r2SCAN on r2SCAN+rVV10 geometries predicts that a surface Mo atom (bonded to 2 O and 10 Mo, and to O of the adsorbate; 1.1 Å below the adsorbate-free surface's top heavy atom) beside reacted SiMe3(OMe) (split into C3H9Si (on O) and CH3O (on Mo)) on p(2×1)-O/Mo(110) (0.5 ML, threefold hollow) (coverage 0.89 per nm²) (remark: other products may be lower) has a Bader charge of Mo (ground state) of 0.69 e and a Bader charge of Mo (with the core hole, counting its charge) of 0.25 e.